FeCu3Zn4 [P4/mmm]; r²SCAN with spin–orbit coupling; orbital moments (spins along c, Fe) 0.055 μB; orbital moments (spins along a, Fe) 0.060 μB
epsilon-Ag3Sn [Pmmn], neutral Sn vacancy, Sn-rich; r²SCAN (remark: ends as Ag on Sn's site, 4.2 Å from a vacancy of Ag); formation energy 0.46 eV
cubic Si(100)/tetragonal BiOF(001); r²SCAN+rVV10 with HSE06 band edges (remark: this method missed its lab check); conduction offset (film less substrate) 0.84 eV
Ge₃O₈Sr₂ [C2/m, No. 12], germanium self-interstitial; r²SCAN with HSE06 band edges; zero phonon line (hole capture at charge 0) 3.66 eV; relaxation energy (hole capture at charge 0) 2.25 eV; mean phonon energy (hole capture at charge 0) 35 meV; lower bound on the Huang Rhys factor (hole capture at charge 0) 63.6; classical barrier to nonradiative capture (hole capture at charge 0) 0.22 eV; emission peak if radiative (hole capture at charge 0) 1.41 eV
CdO₆OsPb₂ [P2₁/c, No. 14]; r²SCAN; quadrupole coupling size (Os) 71.5 MHz; highest NQR line (Os) 39.9 MHz
Ca2IrAuN [P4/mmm]; r²SCAN; quadrupole coupling size (Ir) 1096 MHz; highest NQR line (Ir) 548 MHz; field gradient Vzz (Au) -4.46 ×10²¹ V/m²; field gradient's asymmetry (Au) 0.00; quadrupole coupling size (Au) 59.0 MHz; highest NQR line (Au) 29.5 MHz
rubidium auride oxide [P6₃/mmc, No. 194]; r²SCAN+rVV10; quadrupole coupling size (Au) 27.5 MHz; highest NQR line (Au) 13.7 MHz
NiP₂Ta [Pnma, No. 62]; r²SCAN with spin–orbit coupling (remark: The undoped crystal's own electrons and holes change the coefficient by 10 μV/K or more up to 10²¹ per cm³ at 300 K, up to 10²¹ at 600 K and up to 10²¹ at 900 K, and the second set's often at heavier doping and lower temperature too. Those values hang on the overlap, and on giving electrons and holes the same relaxation time. r2SCAN can close a real gap); undoped Seebeck coefficient (c, 900 K) 5 μV/K
MnGe3Br8 [R-3m]; r²SCAN with spin–orbit coupling; orbital moments (spins along [0.47 1 −0.80], Mn) 0.014 μB; orbital moments (spins along [1 0.01 0], Mn) 0.014 μB
AuSr₂Zn₃ [Fmmm, No. 69], 197Au Mössbauer resonance; r²SCAN; quadrupole splitting (Au) 2.82 mm/s; field gradient Vzz (Au) 26.5 ×10²¹ V/m²; field gradient's asymmetry (Au) 0.05
LaAu3F12 [R-3c]; r²SCAN; quadrupole coupling size (Au) 257 MHz; highest NQR line (Au) 129 MHz
CeF₈Na₂Y [I4̄m2, No. 119]; HSE06; computed least direct gap 4.75 eV
Sc4AuGeO [Cmcm]; r²SCAN; field gradient Vzz (Au) 25.8 ×10²¹ V/m²; field gradient's asymmetry (Au) 0.16; quadrupole coupling size (Au) 341 MHz; highest NQR line (Au) 171 MHz
In₄PdPt₂ [R3̄m, No. 166]; r²SCAN; field gradient Vzz (Pt) -22.5 ×10²¹ V/m²; field gradient's asymmetry (Pt) 0.00
alpha-Ga2O3 [R-3c], Tm on Ga's site, in the growth that favours it most; r²SCAN with HSE06 band edges; formation energy with Fermi level at valence band top (charge +2) 0.95 eV
AuNi₂Pd₆ [C2/m, No. 12], 197Au Mössbauer resonance; r²SCAN; quadrupole splitting (Au) 0.30 mm/s; field gradient Vzz (Au) 2.65 ×10²¹ V/m²; field gradient's asymmetry (Au) 0.58
AuNNb₂V [P4/mmm, No. 123]; r²SCAN; field gradient Vzz (Au) -9.05 ×10²¹ V/m²; field gradient's asymmetry (Au) 0.00; quadrupole coupling size (Au) 120 MHz; highest NQR line (Au) 59.8 MHz
SrCaZn [P4/nmm]; r²SCAN; states at the Fermi level per eV per atom of its element (Sr 4d) 0.58; states at the Fermi level per eV per atom of its element (Ca 3d) 0.62; states at the Fermi level per eV per atom of its element (Zn 3d) 0.005
monoclinic BiScO₃(010) on a cubic BeS(110) substrate; r²SCAN+rVV10; work of separation 1.41 J/m²; interface dipole -1.94 eV
In₂Sr [P6₃/mmc, No. 194]; r²SCAN with spin–orbit coupling (remark: The undoped crystal's own electrons and holes change the coefficient by 10 μV/K or more up to 10²⁰ per cm³ at 300 K, up to 10²⁰ at 600 K and up to 10²⁰ at 900 K, and the second set's often at heavier doping and lower temperature too. Those values, of which some even have their sign reversed, hang on the overlap, and on giving electrons and holes the same relaxation time. r2SCAN can close a real gap. HSE06 gives these bands no gap); undoped Seebeck coefficient (c, 600 K) 2 μV/K; undoped Seebeck coefficient (c, 900 K) 0 μV/K
film of LaIr₂ on AlN(0001̄); r²SCAN; interface energy 1.81 J/m²
CoIr₂Rh [I4̄m2, No. 119]; r²SCAN; field gradient's asymmetry (Co) 0.15
ABW-type AlO₄RbSi, at 300 K; r²SCAN; lattice thermal conductivity within one 100 nm grain (a) 1.1 W/(m K); lattice thermal conductivity within one 100 nm grain (c) 2.1 W/(m K)
polar orthorhombic zirconia, ruthenium in an interstitial position, in the growth that favours it most; r²SCAN with HSE06 band edges (remark: further charges may be stable); formation energy with Fermi level at valence band top (charge +2) -1.43 eV